Calculated properties

SnPb3I8 (P-3m1) by PBEsol+D3(BJ) (remark: doubtful: it includes the strain energy of another functional's geometry) => energy relative to the composition-weighted average of PbI2 and SnI2 in their P-3m1 forms 0.284 meV per atom